Simulation summary

ordered Zr0.5Ti0.5O2 [No. 109], at 3 GPa
functional: revTPSS
effective mass of electrons: 1.16 m_e